Relaxed structures from a DFT study of CHF3 adsorbed on a free monolayer of WS2

They can include metastable forms and reference structures, such as a clean host or a free molecule. Learned potentials proposed many of the starting structures, and made any amorphous part.

A slab (CF3HS32W16), relaxed in r2SCAN+rVV10 with the first atom held:
53
Lattice="12.6823 0 0 -6.3411 10.9832 0 0 0 20" pbc="T T F"
S 1.585 0.915 5
S 4.755 0.915 5.001
S 7.925 0.915 5.001
S 11.096 0.915 5
S 0 3.661 5
S 3.17 3.66 5.001
S 6.339 3.66 5
S 9.511 3.66 5
S -1.586 6.407 5
S 1.584 6.406 5
S 4.755 6.406 5.001
S 7.925 6.407 4.998
S -3.171 9.153 5
S -0.001 9.153 5.001
S 3.169 9.153 5
S 6.341 9.152 5.001
W -0.001 1.83 6.563
W 3.17 1.83 6.563
W 6.34 1.831 6.563
W 9.511 1.83 6.562
W -1.586 4.576 6.562
W 1.585 4.576 6.563
W 4.756 4.574 6.563
W 7.925 4.575 6.561
W -3.171 7.322 6.561
W -0.001 7.322 6.563
W 3.169 7.322 6.562
W 6.341 7.321 6.562
W -4.755 10.068 6.563
W -1.586 10.068 6.563
W 1.584 10.068 6.564
W 4.754 10.068 6.562
S 1.585 0.915 8.125
S 4.755 0.915 8.126
S 7.925 0.915 8.126
S 11.096 0.915 8.125
S -0.001 3.661 8.125
S 3.17 3.66 8.126
S 6.341 3.661 8.126
S 9.51 3.661 8.124
S -1.587 6.407 8.124
S 1.584 6.407 8.125
S 4.753 6.406 8.123
S 7.929 6.405 8.121
S -3.171 9.151 8.126
S -0.001 9.152 8.126
S 3.17 9.152 8.125
S 6.34 9.154 8.123
H 5.652 7.71 10.72
F 6.514 5.955 11.157
F 7.601 7.836 11.168
C 6.404 7.272 11.38
F 6.075 7.455 12.663

A slab (CF3HS32W16), relaxed in r2SCAN+rVV10 with the first atom held:
53
Lattice="12.6823 0 0 -6.3411 10.9832 0 0 0 20" pbc="T T F"
S 1.585 0.915 5
S 4.755 0.915 5.001
S 7.925 0.915 5
S 11.095 0.914 4.999
S -0.001 3.66 4.998
S 3.17 3.661 5
S 6.34 3.661 5
S 9.509 3.66 4.999
S -1.587 6.408 4.999
S 1.585 6.407 4.997
S 4.755 6.406 5
S 7.925 6.407 5
S -3.172 9.153 5
S -0.001 9.153 4.999
S 3.17 9.153 4.999
S 6.34 9.152 5
W -0.001 1.829 6.561
W 3.17 1.831 6.563
W 6.34 1.83 6.563
W 9.511 1.83 6.562
W -1.587 4.576 6.559
W 1.585 4.577 6.56
W 4.754 4.576 6.562
W 7.925 4.576 6.562
W -3.173 7.323 6.562
W 0 7.323 6.56
W 3.17 7.322 6.561
W 6.34 7.322 6.562
W -4.757 10.068 6.562
W -1.586 10.067 6.563
W 1.584 10.068 6.562
W 4.755 10.067 6.562
S 1.584 0.915 8.125
S 4.755 0.915 8.125
S 7.925 0.915 8.125
S 11.096 0.915 8.124
S -0.001 3.66 8.12
S 3.168 3.662 8.126
S 6.34 3.661 8.125
S 9.511 3.661 8.124
S -1.586 6.407 8.122
S 1.585 6.407 8.121
S 4.754 6.407 8.124
S 7.925 6.407 8.125
S -3.172 9.153 8.125
S 0 9.151 8.125
S 3.169 9.152 8.124
S 6.34 9.152 8.125
H -0.688 5.045 10.725
F 1.268 4.796 11.091
F 0.275 6.722 11.253
C 0.107 5.399 11.386
F -0.187 5.138 12.664

A slab (CF3HS32W16), relaxed in r2SCAN+rVV10 with the first atom held:
53
Lattice="12.6823 0 0 -6.3411 10.9832 0 0 0 20" pbc="T T F"
S 1.585 0.915 5
S 4.756 0.914 4.999
S 7.927 0.915 4.999
S 11.097 0.915 5
S 0 3.661 5
S 3.17 3.661 5
S 6.342 3.661 5
S 9.512 3.661 5
S -1.585 6.407 5
S 1.584 6.407 4.998
S 4.756 6.407 4.998
S 7.927 6.407 4.998
S -3.171 9.153 5
S 0 9.152 5
S 3.171 9.153 4.998
S 6.342 9.153 4.999
W 0 1.831 6.562
W 3.171 1.829 6.562
W 6.341 1.829 6.561
W 9.512 1.831 6.562
W -1.585 4.576 6.563
W 1.584 4.577 6.562
W 4.756 4.577 6.56
W 7.928 4.578 6.562
W -3.171 7.322 6.562
W 0 7.322 6.562
W 3.169 7.322 6.559
W 6.343 7.322 6.561
W -4.756 10.068 6.562
W -1.585 10.067 6.562
W 1.585 10.068 6.562
W 4.756 10.067 6.562
S 1.585 0.915 8.125
S 4.756 0.915 8.124
S 7.926 0.915 8.124
S 11.097 0.915 8.124
S 0 3.661 8.125
S 3.169 3.661 8.123
S 6.343 3.66 8.122
S 9.512 3.661 8.125
S -1.585 6.407 8.125
S 1.586 6.408 8.125
S 4.755 6.41 8.119
S 7.927 6.408 8.125
S -3.171 9.152 8.124
S 0 9.152 8.124
S 3.171 9.152 8.124
S 6.341 9.152 8.124
H 4.716 4.355 10.566
F 6.178 5.629 11.073
C 4.999 5.055 11.355
F 4.08 6.021 11.479
F 5.111 4.425 12.529
